First-principles data

Within HSE06+D3, ZrClF in R-3m is found to have a computed VBM–CBM gap of 1.88 eV. B2AsP in R3m was studied in r²SCAN+rVV10, where its computed VBM–CBM gap equals 1.23 eV. Within r²SCAN, LaNi2Al3 in Cmcm is found to have a computed VBM–CBM gap of 0.00 eV. Within DD-r²SCANH with spin-orbit coupling, titanium(IV) oxybromide (TiOBr2) in C2/m is found to have a computed VBM–CBM gap of 2.91 eV. Within r²SCAN, Pd4PtSnP in Pmma is found to have a computed VBM–CBM gap of 0.00 eV. TiNF in P4/nmm was studied in HSE06, where its computed VBM–CBM gap equals 1.51 eV. KSiBO4 in P31c was studied in HSE06, where its computed VBM–CBM gap equals 7.31 eV. Within HSE06, SmVB4 in Pbam (remark: 4f levels left out) is found to have a computed VBM–CBM gap of 0.00 eV. Within TASK, double perovskite Ba2YSbO6 in Fm-3m is found to have a computed VBM–CBM gap of 5.42 eV. Within vdW-DF-cx, strontium hydride iodide (SrHI) in P4/nmm is found to have a computed VBM–CBM gap of 3.08 eV. Within HSE06, Cs2PdI4 in P4/mmm is found to have a computed VBM–CBM gap of 1.87 eV. Within QSGW, ZrPtGe in F-43m is found to have a computed VBM–CBM gap of 1.42 eV. Na2MgS2 in P3m1 was studied in HSE06, where its computed VBM–CBM gap equals 3.29 eV. chalcopyrite CuBSe2 in I-42d was studied in an optimally tuned hybrid with spin-orbit coupling, where its computed VBM–CBM gap equals 2.48 eV. CsTl3Cl4 in Im-3m was studied in r²SCAN+rVV10, where its computed VBM–CBM gap equals 2.68 eV. half-Heusler ZrPdGe was studied in r²SCAN, where its computed VBM–CBM gap equals 0.74 eV. Within HSE06, PbInBr3 in Cmcm is found to have a computed VBM–CBM gap of 2.60 eV. HfTa in Cmme was studied in r²SCAN+rVV10, where its computed VBM–CBM gap equals 0.00 eV. Within DD-r²SCANH, K3NaCr2O8 in P-3m1 is found to have a computed VBM–CBM gap of 6.56 eV. Ba4AuGaSn2 in Amm2 was studied in r²SCAN+rVV10, where its computed VBM–CBM gap equals 0.00 eV. Ba3SrTa2O9 in P63/m was studied in r²SCAN, where its computed VBM–CBM gap equals 4.67 eV. YHS in P-6m2 was studied in r²SCAN+D4, where its computed VBM–CBM gap equals 2.19 eV. Within r²SCAN, AcThB2C2 in P2/m is found to have a computed VBM–CBM gap of 0.00 eV. CsCl-type MgRh in Pm-3m was studied in r²SCAN, where its computed VBM–CBM gap equals 0.00 eV.